Compound  Space group  System  Theory  Remark  Result
orthorhombic ordered Mg$_{0.5}$Zn$_{0.5}$Al$_2$O$_4$  Amm2, no. 38  -  SevenNet-0+D3(BJ) (machine-learned potential)  -  bulk modulus B 205 GPa
monoclinic CdSiPAs  Cc, no. 9  -  PET-OMat-S (machine-learned potential)  -  bulk modulus B 66 GPa
Ti6GeSi2  P-62m  (10-10) surface, 11.9 Å film  SG4  -  N(E) within ~0.2 eV of E$_F$ 1.013 states/eV per atom
tetragonal Pd$_5$Se$_8$  I$\bar{4}$m2, no. 119  point defect v$_\text{Se}^{0}$ (3-fold site), 26-atom supercell  GGA-PBEsol  -  N(E) within ~0.4 eV of E$_F$ 0.450 states/eV per atom
orthorhombic EuCa$_2$Pb$_4$  Immm, no. 71  -  r²SCAN  -  net magnetization 1.00 μB/atom
FeAsTe  P21/c  (010) surface, 9.1 Å film  r²SCAN  -  ionization potential (IP) 5.21 eV
Pt3Al  P4/mbm  Zr substituting for Al, 1 in 8  vdW-DF-cx  doubtful: it includes the strain energy of another functional's geometry  energy of substitution -1.24 eV
tetragonal Ti$_3$Ru$_2$Cu(110) surface  P4/mmm, no. 123  thickness t = 8.6 Å  r²SCAN  -  WF 4.46 eV
Sc2MnAgC  P4/mmm  neutral Sc vacancy, 30-atom cell, from the pure elements  r²SCAN  not the ground state  defect formation energy 3.71 eV
Pt2SSe2Te  Cm  -  HSE06+D3(BJ)  -  formation energy per atom -0.46 eV atom⁻¹
monoclinic HfAu$_6$In  C2/m, no. 12  point defect Au$_\text{In}^{0}$, vs. pure elements, 32 atoms/cell  GGA-PBEsol  -  defect formation energy 0.59 eV
orthorhombic LaNbO$_4$(110) surface  Cmc2$_1$, no. 36  thickness t = 7.6 Å  HSE06  -  nearest-neighbor distance averaged over all atoms 1.966 angstrom; film thickness (nucleus to nucleus) 7.069 angstrom; separation of the closest pair of atoms 1.789 angstrom
Sc2NiGa  P4/mmm  -  PET-OMat-S (machine-learned potential)  -  lowest optical-branch frequency at the BZ center (negative for an imaginary mode) 120.3 1/cm
tetragonal ZrCoPt$_2$(100) surface  I4/mmm, no. 139  thickness t = 7.8 Å  AM05  -  N(E) within ~0.2 eV of E$_F$ 0.979 states/eV per atom; spin polarisation near the Fermi level -48.15 %; highest spin moment of any atom 1.843 μ_B
orthorhombic Cd$_2$HgS$_2$Te(100) surface  Imm2, no. 44  thickness t = 12.9 Å  HSE06  -  nearest-neighbor distance averaged over all atoms 2.560 angstrom; film thickness (nucleus to nucleus) 11.71 angstrom; separation of the closest pair of atoms 2.435 angstrom
tetragonal FeNiGa$_2$  P4/mmm, no. 123  point defect Si$_\text{Ga}$, on 1 of 16 sublattice sites  r²SCAN  -  a-axis length 4.000 angstrom; c 2.910 angstrom; average of the 8 shortest interatomic distances from the doping site 2.411 angstrom; lattice volume change on a per-atom basis -0.649 %
trigonal ordered In$_{0.25}$Al$_{0.75}$As$_{0.5}$Sb$_{0.5}$(11$\bar{2}$0) surface  P3m1, no. 156  thickness t = 4.2 Å  HSE06  -  specific surface energy 0.42 J/m^2
tetragonal Ta$_4$CoSi  I422, no. 97  -  MACE-MPA-0 (machine-learned potential)  -  atomic volume 15.8 Å³ per atom
cubic HfFe$_4$Pd  F$\bar{4}$3m, no. 216  -  HSE06  -  N(E) within ~0.4 eV of E$_F$ 0.504 states/eV per atom; spin polarisation near the Fermi level -32.99 %; highest spin moment of any atom 2.951 μ_B
tetragonal Au$_2$Sn(100) surface  I4/mmm, no. 139  thickness t = 13.0 Å  GGA-PBEsol  -  calculated band gap 0.00 eV
tetragonal BaMg$_2$Au$_3$  P4/mmm, no. 123  -  PET-OMat-S (machine-learned potential)  -  bulk modulus B 53 GPa
ScIr2NiB  P4/mmm  neutral Ni-on-Sc antisite, 30-atom cell  r2SCAN+rVV10  -  N(E) within ~0.4 eV of E$_F$ 0.464 states/eV per atom; spin polarisation near the Fermi level -16.49 %; total spin moment m$_s$ of the cell 2.527 μ_B; highest spin moment of any atom 1.441 μ_B
tetragonal HfNbSn  I4/mmm, no. 139  -  LDA  -  calculated band gap 0.00 eV
zircon-type TmVO$_4$(110) surface  -  thickness t = 5.0 Å  HSE06  -  ionization potential (IP) 8.76 eV
Ni2AgAl3  P3m1  Cu substituting for Ni (6-fold site), 1 in 8  MS-PBEl  doubtful: it includes the strain energy of another functional's geometry  energy of substitution 0.64 eV
TiPd3Zn2  P4/mmm  (110) surface, 8.1 Å film  r²SCAN  -  specific surface energy 1.69 J/m^2
HgAl2SeTe3  P1  neutral Al vacancy (site 1 of 2), 35-atom cell  RS-DDH  -  calculated largest gap near E$_F$ 1.046 eV; calculated occupied-unoccupied gap 1.046 eV; total spin moment m$_s$ of the cell 1 μ_B; highest spin moment of any atom 0.315 μ_B
monoclinic AgZnPS$_2$O$_2$  C2, no. 5  -  WC  -  formation energy per atom -0.97 eV atom⁻¹
tetragonal ZrRhAl$_2$  P4/mmm, no. 123  -  HSE06  -  N(E) within ~0.4 eV of E$_F$ 0.442 states/eV per atom
CoSnF6  R-3  Mn substituting for Co, 1 in 4  r²SCAN  -  energy of substitution -2.08 eV
MgHg2Zn3Te6  P3m1  Cd substituting for Hg (site 2 of 2), 1 in 8  HSE06  -  calculated largest gap near E$_F$ 1.222 eV; calculated occupied-unoccupied gap 1.222 eV
monoclinic Ti$_3$V$_2$N$_4$(001) surface  C2/m, no. 12  thickness t = 12.4 Å  BEEF-vdW  -  calculated band gap 0.00 eV